1. trigonal HgAs₂ (P-3m1), n-type carriers: HSE06 + spin-orbit coupling highest power factor over relaxation time (with a coefficient of at least 100 microvolt per K, 300 K) 11 ×10¹⁰ W/(m K² s), highest power factor over relaxation time (with a coefficient of at least 100 microvolt per K, 600 K) 47 ×10¹⁰ W/(m K² s)
2. orthorhombic Lu₃TaO₇ (C222₁), n-type carriers: HSE06 + spin-orbit coupling Seebeck coefficient at 600 K (doping 1e+18 per cm³) -718 μV/K, Seebeck coefficient at 600 K (doping 1e+19 per cm³) -520 μV/K, Seebeck coefficient at 600 K (doping 1e+20 per cm³) -326 μV/K, Seebeck coefficient at 600 K (doping 1e+21 per cm³) -152 μV/K